HfNb2TiSi8 (Amm2) was studied in PW91, where its cell volume per atom equals 15 Å3/atom. A nanosheet of MoTe<sub>2</sub> (molybdenum ditelluride) (uniaxially strained in-plane by -1.6%, normal to a shortest lattice vector) was studied in GGA-PBEsol, where its lowest optical-branch frequency at the BZ center (negative for an imaginary mode) equals 117.8 cm⁻¹. Within GGA-PBEsol, MgZn3O4 (P3m1) (remark: without LO-TO splitting) is found to have a highest phonon wavenumber at q = 0 (without LO–TO splitting) of 583 cm⁻¹. Within MACE-MPA-0 (machine-learned potential), tetragonal CoRu<sub>2</sub>Mo (P4/mmm) is found to have a G<sub>VRH</sub> of 135.7 GPa, a Young's modulus (Voigt–Reuss–Hill average) of 350.8 GPa, a C11 of 422.6 GPa, a C12 of 198.1 GPa, a C13 of 229.4 GPa and a C33 of 384.5 GPa.